First-principles data

triclinic C<sub>14</sub>H<sub>10</sub>N<sub>4</sub> in #2; r²SCAN+rVV10 shifted to the HSE06 gap; long-wavelength refractive index 1.89; high-frequency relative permittivity 3.58; optical constant n at 589 nm 1.97; birefringence Δn at long wavelengths 0.579; Δn(589 nm) 0.688; V-number 15